Computed values

DFT (LDA) predicts that Sn5Ge3 [Cm] (uniaxial [010] strain of +2%) has a D(E) averaged from about 0.2 eV below to about 0.2 eV above EF of 0.090 states/eV per atom.
DFT-PBE gives In2Ga3N5 [C2] a formation energy of -0.18 eV per atom.
DFT-PBE gives InHgAsS3 [Cc] an electron band mass of 0.60 m0.
DFT-PBEsol gives Zr3Si5C4Ge4 [Pm] a formation energy of -0.06 eV per atom.